Simulation summary

Gd2CN2O2 [P-3m1], -0.75% biaxial strain in the (0001) plane
functional: DD-RSH-CAM
net magnetic moment μ: 2.0 Bohr magnetons per atom

URh2Sn2 [I4/mmm, #139]
functional: HSE06
remark: not the ground state
net magnetic moment μ: 0.0 Bohr magnetons per atom